First-principles data

With r2SCAN, we obtain for Hf$_6$MnSn$_2$ [P-62m, hexagonal] a bulk modulus of 111 GPa.